SrCa3Hf4O12 [#6] by r²SCAN shifted to the HSE06 gap => refractive index at long wavelengths 1.96, electronic permittivity 3.82, refractive index at 589 nm 1.99, birefringence at long wavelengths 0.015, birefringence at 589 nm 0.016, Abbe number 45